{"compound": "N solute at the Σ5(310)[001] STGB in bcc W", "system": "Γ = 1/0.79 atoms/nm²", "method": "PBEsol", "remark": "the same calculation in r2SCAN missed its lab check", "segregation energy at the most stable site, relative to an interstitial site in bulk W (negative = favorable segregation) [eV]": -2.38}